r²SCAN gives InAuAg₃La (No. 160) a D_calc of 10.13 g/cm³, an average nearest-neighbor distance of 2.959 Å, a lattice parameter a of 5.612 Å, a lattice constant c of 13.96 Å, an Ag–neighbour distance averaged over the 6 closest atoms of 2.815 Å and an Au–neighbour distance averaged over the 6 closest atoms of 2.834 Å. GGA-PBEsol predicts that Sn6O (P-31m) has a D_calc of 7.344 g/cm³, an average nearest-neighbor distance of 2.460 Å, a lattice parameter a of 5.984 Å, a lattice constant c of 5.311 Å and a mean distance between the Sn site and its first-shell neighbors of 2.460 Å. r²SCAN predicts that AgPd₃Ti₂ (No. 99) has a D_calc of 9.269 g/cm³, an average nearest-neighbor distance of 2.684 Å, a lattice parameter a of 3.297 Å, a lattice constant c of 8.616 Å and an avg. NN distance at the Ti site (10 neighbors) of 2.754 Å. r²SCAN gives Co2GaGe (Fm-3m) (+1.5% biaxial strain in the (001) plane) a D_calc of 9.029 g/cm³, an average nearest-neighbor distance of 2.496 Å, a shortest center-to-vertex distance in the Co coordination polyhedron of 2.496 Å, a maximum first-shell Co–neighbour separation r_max of 2.496 Å and a strain perpendicular to the (001) plane of -1.460 %. r2SCAN+D3(BJ) predicts that GaAlIn₂O₆ (No. 8) has a D_calc of 5.746 g/cm³, an average nearest-neighbor distance of 1.875 Å, a lattice parameter a of 14.78 Å, a length of lattice vector b of 3.230 Å, a lattice constant c of 5.113 Å and a β (conventional cell) of 91.07 °. r²SCAN predicts that MgBa₅S₆ (No. 12) has a D_calc of 4.093 g/cm³, an average nearest-neighbor distance of 2.992 Å, a lattice parameter a of 7.670 Å, a length of lattice vector b of 13.28 Å, a lattice constant c of 7.636 Å and a β (conventional cell) of 109.6 °. GGA-PBEsol gives Li₂CsTeI (No. 107) a D_calc of 4.113 g/cm³, an average nearest-neighbor distance of 2.968 Å, a lattice parameter a of 4.623 Å, a lattice constant c of 15.16 Å and an avg. NN distance at the I site (4 neighbors) of 2.884 Å. r²SCAN predicts that FeRuCuAl3 (I4/mmm) has a D_calc of 6.609 g/cm³, an average nearest-neighbor distance of 2.503 Å, a lattice parameter a of 4.212 Å, a lattice constant c of 17.07 Å, a Fe–neighbour distance averaged over the 14 closest atoms of 2.698 Å and a Ru–neighbour distance averaged over the 14 closest atoms of 2.699 Å. HSE gives WGaO₄F (No. 129) a D_calc of 6.004 g/cm³, an average nearest-neighbor distance of 1.808 Å, a lattice parameter a of 6.770 Å, a lattice constant c of 4.062 Å and a W–neighbour distance averaged over the 4 closest atoms of 1.764 Å. HSE gives TaLaMg₂O₆ (No. 148) a D_calc of 6.021 g/cm³, an average nearest-neighbor distance of 2.041 Å, a lattice parameter a of 5.568 Å, a lattice constant c of 14.31 Å and an avg. NN distance at the Mg site (6 neighbors) of 2.165 Å. HSE gives Hg₂ZnMgO₄ (No. 2) a D_calc of 8.659 g/cm³, an average nearest-neighbor distance of 2.011 Å, a lattice parameter a of 3.166 Å, a length of lattice vector b of 5.782 Å, a lattice constant c of 6.414 Å and a Mg–neighbour distance averaged over the 6 closest atoms of 2.140 Å. rVV10 predicts that In₂PbS₂Te₂ (No. 160) has a D_calc of 6.272 g/cm³, an average nearest-neighbor distance of 2.883 Å, a lattice parameter a of 4.145 Å, a lattice constant c of 40.36 Å and an avg. NN distance at the Pb site (6 neighbors) of 3.190 Å. HSE gives TlAg₂PO₄ (No. 121) a D_calc of 6.995 g/cm³, an average nearest-neighbor distance of 1.925 Å, a lattice parameter a of 5.720 Å, a lattice constant c of 7.475 Å and an avg. NN distance at the Ag site (4 neighbors) of 2.371 Å. r2SCAN+rVV10 gives In4PbGe3Te4 (Cm) a D_calc of 5.895 g/cm³, an average nearest-neighbor distance of 2.685 Å, a lattice parameter a of 24.79 Å, a length of lattice vector b of 4.283 Å, a lattice constant c of 7.434 Å and a β (conventional cell) of 95.47 °. r²SCAN gives Be2SeTe (I-42d) a D_calc of 4.696 g/cm³, an average nearest-neighbor distance of 2.305 Å, a lattice parameter a of 5.418 Å, a lattice constant c of 10.82 Å and an avg. NN distance at the Be site (4 neighbors) of 2.348 Å. r²SCAN gives Be₃Mg₃Se₄Te₂ (No. 156) a D_calc of 3.922 g/cm³, an average nearest-neighbor distance of 2.393 Å, a lattice parameter a of 4.030 Å, a lattice constant c of 20.20 Å and an avg. NN distance at the Mg site (4 neighbors) of 2.590 Å.